transition-state theory on rev-vdW-DF2//r²SCAN+rVV10 (no better than guessing on published processes) run on bare Ru(0001) versus amorphous SiO2 with 4.1 OH per nm², initial uptake of bis(ethylcyclopentadienyl)ruthenium after the inhibitor benzotriazole (100 Pa; a full layer wherever it stays), precursor at 10 Pa (remark: this method missed its lab check on sticking probabilities; first steps on ideal surfaces, not a film's selectivity; one patch of a glass that a learned potential made; the slab has a lower form; this approach missed its lab check on selectivity; uptake on Ru(0001) may be too high; uptake on SiO2 is rough) finished: log10 of the uptake rate ratio of Ru(0001) to SiO2 at 150 °C = 26.2, log10 of the uptake rate ratio of Ru(0001) to SiO2 at 250 °C = 22.4, log10 of the uptake rate ratio of Ru(0001) to SiO2 at 350 °C = 19.3